r2SCAN+rVV10 with HSE06 band edges gives an orthorhombic Sr3GeO(010)/tetragonal HfO2(001) junction a valence offset (film less substrate) of 5.62 eV and a conduction offset (film less substrate) of -0.0259 eV. r2SCAN+rVV10 with HSE06 band edges predicts that a cubic GaAs(110)/tetragonal AlGaAs2(100) [zincblende (110)] junction has a valence offset (film less substrate) of 0.302 eV and a conduction offset (film less substrate) of -0.142 eV. As measured, the interface of GaAs with Ga0.5Al0.5As has a valence band offset of 210 meV (GaAs's edge is the higher, deduced from modulation-doped p-channel heterojunction). r2SCAN+rVV10 with HSE06 band edges predicts that Pmn21 Ag3PSe4(010) on P63/mmc Li3As(10-10) has a valence offset (film less substrate) of -1.02 eV and a conduction offset (film less substrate) of -0.776 eV. r2SCAN+rVV10 with HSE06 band edges predicts that a monoclinic As2Te3(100)/tetragonal Ba2ZrO4(001) junction has a valence offset (film less substrate) of 1.55 eV and a conduction offset (film less substrate) of -2.40 eV. r2SCAN+rVV10 with HSE06 band edges gives Ama2 Sr2SnS4(100) on Fm-3m PbS(110) a valence offset (film less substrate) of -1.96 eV and a conduction offset (film less substrate) of 1.19 eV. r2SCAN+rVV10 with HSE06 band edges predicts that an orthorhombic ThS2(001)/scheelite CaWO4(112) junction has a valence offset (film less substrate) of 3.41 eV and a conduction offset (film less substrate) of -0.524 eV. r2SCAN+rVV10 with HSE06 band edges predicts that an anti-PbCl2-type Cs2S(100)/cubic Si(100) junction has a valence offset (film less substrate) of -1.36 eV and a conduction offset (film less substrate) of 0.739 eV. r2SCAN+rVV10 with HSE06 band edges gives a monoclinic Zn2V2O7(111)/TiO2(100) (P42/mnm) junction a valence offset (film less substrate) of -0.413 eV and a conduction offset (film less substrate) of -0.336 eV. r2SCAN+rVV10 with HSE06 band edges gives a cubic BN(100)/orthorhombic BiVO4(010) junction a valence offset (film less substrate) of 1.59 eV and a conduction offset (film less substrate) of 3.83 eV. r2SCAN+rVV10 with HSE06 band edges predicts that a PbFCl-type NdSF(001)/hexagonal MoSe2(0001) junction (remark: 4f levels left out) has a valence offset (film less substrate) of -1.48 eV and a conduction offset (film less substrate) of -0.830 eV. r2SCAN+rVV10 with HSE06 band edges predicts that an orthorhombic RbO(011)/cubic Si(100) junction, lattice match 3 has a valence offset (film less substrate) of -0.425 eV and a conduction offset (film less substrate) of 1.96 eV. r2SCAN+rVV10 with HSE06 band edges predicts that a cubic AlAs(110)/tetragonal CuInS2(110) junction, lattice match 3 has a valence offset (film less substrate) of 0.0914 eV and a conduction offset (film less substrate) of 0.883 eV. r2SCAN+rVV10 with HSE06 band edges predicts that a cubic SrTiO3(100)/orthorhombic Cs2S3(010) junction has a valence offset (film less substrate) of -1.61 eV and a conduction offset (film less substrate) of -0.687 eV. r2SCAN+rVV10 with HSE06 band edges predicts that Fm-3m NaH(100) on P-421m BaS3(001) has a valence offset (film less substrate) of 1.23 eV and a conduction offset (film less substrate) of 3.67 eV. r2SCAN+rVV10 with HSE06 band edges predicts that Pm-3m KZnF3(100) on I-4 Hg2GeSe4(001) has a valence offset (film less substrate) of -1.87 eV and a conduction offset (film less substrate) of 3.39 eV. r2SCAN+rVV10 with HSE06 band edges gives an orthorhombic Ag3AsS4(010)/tetragonal Cs2HgO2(101) junction a valence offset (film less substrate) of -0.923 eV and a conduction offset (film less substrate) of -2.74 eV. r2SCAN+rVV10 with HSE06 band edges predicts that a monoclinic B4C(010)/tetragonal CdZnTe2(100) [zincblende (110)] junction has a valence offset (film less substrate) of -0.978 eV and a conduction offset (film less substrate) of 1.28 eV. r2SCAN+rVV10 with HSE06 band edges gives a tetragonal Ba4As2O(001)/rhombohedral Al2O3(11-23) junction a valence offset (film less substrate) of 3.80 eV and a conduction offset (film less substrate) of -3.26 eV. r2SCAN+rVV10 with HSE06 band edges gives an orthorhombic SrCaSi(001)/tetragonal SnO2(100) junction a valence offset (film less substrate) of 3.42 eV and a conduction offset (film less substrate) of 1.41 eV. r2SCAN+rVV10 with HSE06 band edges predicts that a cubic SrF2(111)/monoclinic SrAl4O7(100) junction has a valence offset (film less substrate) of -2.97 eV and a conduction offset (film less substrate) of 0.508 eV. r2SCAN+rVV10 with HSE06 band edges predicts that R-3 ZnGeO3(0001) on I4/mmm Sr4As2O(101) has a valence offset (film less substrate) of -3.17 eV and a conduction offset (film less substrate) of -0.459 eV. r2SCAN+rVV10 with HSE06 band edges gives a cubic PbSe(100)/tetragonal AgLaOS(001) junction a valence offset (film less substrate) of 0.100 eV and a conduction offset (film less substrate) of -1.98 eV. r2SCAN+rVV10 with HSE06 band edges predicts that a cubic PtP2(110)/cubic Si(100) junction, lattice match 4 has a valence offset (film less substrate) of -0.456 eV and a conduction offset (film less substrate) of 0.186 eV. r2SCAN+rVV10 with HSE06 band edges predicts that F-43m CdSe(110) on Fm-3m SnTe(110) has a valence offset (film less substrate) of -1.56 eV and a conduction offset (film less substrate) of -0.422 eV.